Computed values

## (001)-oriented Tl3PS4 surface (#62), outermost layer S, subsurface 2 Tl, from the bulk band edges
HSE06 results
ionization potential: 5.25 eV

## Ba2SmNbO6 (Fm-3m), (110) surface, ending in 2 O over Ba2SmNbO2, from the bulk band edges
HSE06 results
remark: 4f levels left out
ionization potential: 6.50 eV